Computed values

Q: What does PBEsol on HSE06 geometries give for Al on Si's site next to interstitial Cr in diamond cubic Si (Fd-3m) (charge 0, spin 5/2, about C3v symmetry, nucleus: Si with 4 Si at 2.35 to 2.36 Å, 4.56 Å from the atom with the most spin, mean of 3 alike)?
A: The site spin magnetisation (Voronoi-cell integration) is 0.012 electrons.

Task: estimate the DD-PBE0 on HSE06 geometries result for interstitial H in 4H-SiC (P63mc) (4H polytype, charge 0, spin 1/2, about C3v symmetry, nucleus: Si with 4 C at 1.88 to 1.89 Å, 3.95 Å from the atom with the most spin, mean of 3 alike) (remark: this charge is never the stable one).
Answer: site spin magnetisation (Voronoi-cell integration) 0.017 electrons